Calculations on GaAlPSb (P222₁) with PBEsol+D3(BJ)+SOC yield a shear modulus (Hill average) of 37.52 GPa, a Young's modulus (Hill average) of 95.63 GPa, a highest zone-centre vibration of the computed cell of 401.4 cm⁻¹, a Poisson's ratio (Hill average) of 0.274, a Vickers hardness (empirical estimate) of 5.666 GPa and a longitudinal speed of sound in a polycrystal of 5.239 km/s.
With revPBE0, we obtain for In₃GaTe₁₀ (Cm) a theoretical band gap of 1.95 eV.
Calculations on AuGeAs₂ (C2/m) (at a pressure of 5 GPa) with HISS+SOC yield a density of states within about 0.2 eV of the Fermi level of 0.226 states/eV per atom and a mean Fermi velocity of 11.30 10⁵ m/s.
Calculations on GaIn₃Sb₃As (Pmm2) with PET-MAD-S 1.6 (machine-learned potential) yield a lowest optical phonon at the zone centre (negative if imaginary) of 44.22 cm⁻¹.